First-principles data

compound & space group & system & method & result & experiment \\
\hline
NbGeAs & I4mm & - & DFT (LDA) & lowest q = 0 optical phonon frequency ν$_{opt}$ (minus sign if imaginary) 164.9 cm-1 & - \\
TiHfSb & I4/mmm & - & HSE03 & lowest q = 0 optical phonon frequency ν$_{opt}$ (minus sign if imaginary) 81.44 cm-1 & - \\
ReO3-type tungstia & - & biaxial ε$_{∥}$ = +1.2%, (111) plane & PBEsol+SOC & lowest q = 0 optical phonon frequency ν$_{opt}$ (minus sign if imaginary) -297.6 cm-1 & - \\
titanium(IV) oxide & Pna2$_{1}$ & +2% uniaxial strain parallel to [010] & DFT-PBEsol & lowest q = 0 optical phonon frequency ν$_{opt}$ (minus sign if imaginary) 31.78 cm-1; mean high-frequency relative permittivity 3.211; orientationally averaged refractive index in the long-wavelength limit 1.792 & unstrained TiO2 (phase not stated): refractive index = 2.71; unstrained TiO2 (rutile, P42/mnm): electronic permittivity = 7 (single crystal, direction not clearly stated) \\
SrGeV$_{2}$O$_{8}$ & P$\bar{3}$ & - & DFT-r2SCAN & lowest q = 0 optical phonon frequency ν$_{opt}$ (minus sign if imaginary) 42.32 cm-1; mean high-frequency relative permittivity 3.692; orientationally averaged refractive index in the long-wavelength limit 1.921; refractive index difference n$_{e}$ − n$_{o}$ -0.066 & - \\
TiV$_{2}$C$_{2}$ & R$\bar{3}$m & - & DFT-HSE06 & lowest q = 0 optical phonon frequency ν$_{opt}$ (minus sign if imaginary) 157.6 cm-1 & - \\
MnFeAl$_{2}$ & P4/mmm & (100) in-plane biaxial strain of +2%, no out-of-plane cell relaxation & DFT-HSE06 & lowest q = 0 optical phonon frequency ν$_{opt}$ (minus sign if imaginary) 137.7 cm-1 & - \\
H4 K1 Pt2 Rb3 & No. 115 & -1.6% strain applied along the [100] axis & DFT-PBEsol & lowest q = 0 optical phonon frequency ν$_{opt}$ (minus sign if imaginary) 30.34 cm-1; mean high-frequency relative permittivity 3.490; orientationally averaged refractive index in the long-wavelength limit 1.868 & - \\
tiemannite (mercury(II) selenide) & - & biaxial ε$_{∥}$ = -1%, (110) plane & PET-OMat-S (machine-learned potential) & lowest q = 0 optical phonon frequency ν$_{opt}$ (minus sign if imaginary) 116.2 cm-1 & - \\
MgBiO$_{3}$ & R$\bar{3}$ & biaxial ε$_{∥}$ = -1%, (10$\bar{1}$0) plane & DFT-HSE06 & lowest q = 0 optical phonon frequency ν$_{opt}$ (minus sign if imaginary) 99.90 cm-1 & - \\
Li$_{2}$Ga$_{2}$SeTe$_{3}$ & C2 & - & PET-OMat-S (machine-learned potential) & lowest q = 0 optical phonon frequency ν$_{opt}$ (minus sign if imaginary) 52.31 cm-1 & - \\
Al4AsSb3 & P3m1 & - & DFT-r2SCAN & lowest q = 0 optical phonon frequency ν$_{opt}$ (minus sign if imaginary) 44.53 cm-1; lattice thermal conductivity at 300 K, averaged over x, y and z 34.33 W m⁻¹ K⁻¹; 300 K lattice thermal conductivity (LTC) transverse to the c axis 37.52 W m⁻¹ K⁻¹; phonon thermal conductivity along the c-axis at 300 K 27.94 W m⁻¹ K⁻¹; average lattice thermal conductivity of the isotopically pure crystal at 300 K 35.21 W m⁻¹ K⁻¹ & - \\
Ru$_{7}$Al & Fm$\bar{3}$m & - & PET-OMat-S (machine-learned potential) & lowest q = 0 optical phonon frequency ν$_{opt}$ (minus sign if imaginary) -61.25 cm-1 & - \\
ordered AlP$_{0.75}$As$_{0.25}$ & P3m1 & - & GFN1-xTB (tight binding) & lowest q = 0 optical phonon frequency ν$_{opt}$ (minus sign if imaginary) 56.35 cm-1 & - \\
Al1 Fe6 Ga1 Si4 & No. 139 & +3% strain applied along the [001] axis & DFT-r2SCAN & lowest q = 0 optical phonon frequency ν$_{opt}$ (minus sign if imaginary) 146.3 cm-1 & - \\
YHfIr$_{2}$ & P4/mmm & - & SevenNet-l3i5 (machine-learned potential) & lowest q = 0 optical phonon frequency ν$_{opt}$ (minus sign if imaginary) 61.30 cm-1 & - \\
scandium orthotantalate & I$\bar{4}$m2 & -1.5% uniaxial strain parallel to [001] & DFT-PBEsol & lowest q = 0 optical phonon frequency ν$_{opt}$ (minus sign if imaginary) 104.7 cm-1; lattice thermal conductivity at 300 K, averaged over x, y and z 13.45 W m⁻¹ K⁻¹; 300 K lattice thermal conductivity (LTC) transverse to the c axis 17.95 W m⁻¹ K⁻¹; phonon thermal conductivity along the c-axis at 300 K 4.438 W m⁻¹ K⁻¹; average lattice thermal conductivity of the isotopically pure crystal at 300 K 13.45 W m⁻¹ K⁻¹ & - \\
Ga3AlBi3As & Pm & on the lattice of Ga3AlSb3As & DFT-r2SCAN & lowest q = 0 optical phonon frequency ν$_{opt}$ (minus sign if imaginary) 19.56 cm-1 & - \\
Sr$_{2}$Hf$_{3}$S$_{8}$ & C2/m & at 4 gigapascals & DFT-PBEsol & lowest q = 0 optical phonon frequency ν$_{opt}$ (minus sign if imaginary) 58.81 cm-1; mean high-frequency relative permittivity 7.139; orientationally averaged refractive index in the long-wavelength limit 2.672 & - \\
Ti$_{2}$CuSn & P4/mmm & - & optPBE-vdW & lowest q = 0 optical phonon frequency ν$_{opt}$ (minus sign if imaginary) 114.8 cm-1 & - \\
PbCO$_{2}$Cl & C2/m & - & DFT-r2SCAN & lowest q = 0 optical phonon frequency ν$_{opt}$ (minus sign if imaginary) 34.15 cm-1; mean high-frequency relative permittivity 4.228; orientationally averaged refractive index in the long-wavelength limit 2.056 & - \\
Ti2Nb2N3 & I4/mmm & - & PET-OMat-S (machine-learned potential) & lowest q = 0 optical phonon frequency ν$_{opt}$ (minus sign if imaginary) 131.4 cm-1 & - \\
CuAgZnGeS4 & I-4 & - & DFT-PBEsol & lowest q = 0 optical phonon frequency ν$_{opt}$ (minus sign if imaginary) 57.71 cm-1 & - \\
La$_{4}$Pd$_{3}$PtBi$_{4}$ & P$\bar{4}$3m & - & DFT-HSE06 & lowest q = 0 optical phonon frequency ν$_{opt}$ (minus sign if imaginary) 66.42 cm-1 & - \\